Calculated properties

[r²SCAN] crystalline Mo3Pb on a-HfSiO4, with 7 O/nm² at the interface (remark: a learned potential made the glass): workfunction of the detached gate metal = 4.317 eV, work of adhesion Wad for rigid separation = 1.079 J m⁻²
[r²SCAN] crystalline Ti3Mo on a-Al2O3, with 2 O/nm² at the interface (remark: a learned potential made the glass): workfunction of the detached gate metal = 4.130 eV, work of adhesion Wad for rigid separation = 3.205 J m⁻²
[r²SCAN] Fe3Hf on amorphous ZrO2 (remark: a learned potential made the glass): workfunction of the detached gate metal = 3.751 eV, work of adhesion Wad for rigid separation = 3.358 J m⁻²
[r²SCAN] largely disordered NiTi on a-ZrO2 (remark: a learned potential made the glass): workfunction of the detached gate metal = 3.654 eV, work of adhesion Wad for rigid separation = 4.253 J m⁻²
[r²SCAN] crystalline Ru3Ti on a-Al2O3, with 7 O/nm² at the interface (remark: a learned potential made the glass): workfunction of the detached gate metal = 5.001 eV, work of adhesion Wad for rigid separation = 2.363 J m⁻²
[r²SCAN] crystalline Zn3Ag on a-Al2O3, with 2 O/nm² at the interface (remark: a learned potential made the glass): workfunction of the detached gate metal = 4.857 eV, work of adhesion Wad for rigid separation = 1.754 J m⁻²
[r²SCAN] ReTi on a-Al2O3 (remark: a learned potential made the glass): workfunction of the detached gate metal = 3.479 eV, work of adhesion Wad for rigid separation = 3.506 J m⁻²
[r²SCAN] AlSc on amorphous HfSiO4 (remark: a learned potential made the glass): workfunction of the detached gate metal = 2.984 eV, work of adhesion Wad for rigid separation = 2.255 J m⁻²
[r²SCAN] largely disordered NiTi on a-Al2O3, with 2 O/nm² at the interface (remark: a learned potential made the glass): workfunction of the detached gate metal = 3.670 eV, work of adhesion Wad for rigid separation = 3.708 J m⁻²
[r²SCAN] largely disordered Ba3Hf on a-HfO2, with 4.5 O/nm² at the interface (remark: a learned potential made the glass): workfunction of the detached gate metal = 2.640 eV
[r²SCAN] largely disordered Ba3Ca on amorphous HfO2 with 4.5 O/nm² between them (remark: a learned potential made the glass): workfunction of the detached gate metal = 2.704 eV
[r²SCAN] crystalline CuMo on amorphous Al2O3 with 4.5 O/nm² between them (remark: a learned potential made the glass): workfunction of the detached gate metal = 4.963 eV, work of adhesion Wad for rigid separation = 2.234 J m⁻²
[r²SCAN] crystalline TiWN2 on a-ZrO2 (remark: a learned potential made the glass): workfunction of the detached gate metal = 3.198 eV, work of adhesion Wad for rigid separation = 2.551 J m⁻²
[r²SCAN] Pb3Pt on a-Al2O3 (remark: a learned potential made the glass): workfunction of the detached gate metal = 3.860 eV, work of adhesion Wad for rigid separation = 0.293 J m⁻²
[r²SCAN] crystalline Zr3TiN4 on a-Al2O3, with 2 O/nm² at the interface (remark: a learned potential made the glass): workfunction of the detached gate metal = 4.750 eV, work of adhesion Wad for rigid separation = 3.574 J m⁻²
[r²SCAN] crystalline IrNi on a-HfSiO4, with 4.5 O/nm² at the interface (remark: a learned potential made the glass): workfunction of the detached gate metal = 5.874 eV, work of adhesion Wad for rigid separation = 1.019 J m⁻²